compound & system & functional & remark & free-surface segregation energy from a substitutional site in bulk CoSi2 (negative if bound) (solute on the CoSi2 fracture surface) [eV] \\
\hline
Al substituting for Si at the coincidence interface of Si-terminated CoSi2(111) with Ta-terminated WC-type TaN(0001) & one solute atom per 0.86 nm², matched at 7:12 surface cells, rotated by 10.9°, TaN strained by -2.2% and -2.2% & DFT-r2SCAN & not checked against measurements; an idealized interface, with no sites tried inside the TaN; the conductor would break within itself first & -0.05 \\
Cl substituting for Si at the coincidence interface of Si-terminated CoSi2(111) with bcc Ta(110) & one solute atom per 1.22 nm², matched at 5:8 surface cells, rotated by 24.7°, Ta strained by 0.5% and -1.5% & DFT-r2SCAN & not checked against measurements; an idealized interface, with no sites tried inside the Ta; the conductor would break within itself first & -3.64 \\